Task: estimate the PET-OMAD-S (machine-learned potential) result for rhombohedral Ni3C ((10-10)-plane biaxial strain: +2%, cell clamped out of plane).
Answer: lowest zone-centre optic mode frequency (negative when imaginary) 133.2 cm^-1